First-principles data

[r²SCAN+rVV10] monoclinic bismuth diselenide (BiSe2) (C2/m): calculated monolayer band gap = 1.12 eV, calculated lowest single-layer direct bandgap = 1.44 eV, calculated single-layer band gap including spin-orbit interaction = 0.78 eV
[HSE06] hexagonal tin(II) iodide (SnI2) (P63mc): calculated monolayer band gap = 2.71 eV